## Ge4Bi2TaNbO12 (space group P1, #1)
r2SCAN+rVV10 results
directional harmonic mean hole mass ⟨1/mh*⟩⁻¹: 0.772 m0

## Ir4Sb4Te3S (space group R3, #146)
PBEsol results
cell volume per atom: 21.1 A^3/atom

## Rh2Pt2Ca3Ge4 (space group Immm, #71)
HSE12s results
average DOS within approximately ±0.4 eV of the Fermi level: 0.321 states/eV per atom

## PtPd3 (space group P-6m2), (11-20) surface, 8.2 Å film
EAM (force field) results
specific surface energy: 1.99 J/m^2

## Y3NO3 (space group R-3m, #166), C_N, 1 out of 4
r2SCAN results
theoretical widest band gap in the vicinity of the Fermi level: 1.458 eV
theoretical E_LUMO − E_HOMO: 0.000 eV

## CuPt2Co (space group R3m, #160)
PET-OMat-S (machine-learned potential) results
K0: 199 GPa

## MoNb2(100) surface (space group I4/mmm, #139), slab thickness = 8.0 Å
r2SCAN results
average nearest-neighbor distance: 2.666 Å
z_max − z_min of the slab's atomic positions: 6.282 Å
shortest nearest-neighbor distance: 2.614 Å

## ZrTaSe4 (space group P-3m1), Bi substituting for Se (next to 3 Ta), 1 in 16
optB88-vdW results
remark: doubtful: it includes the strain energy of another functional's geometry
substitutional energy: 1.93 eV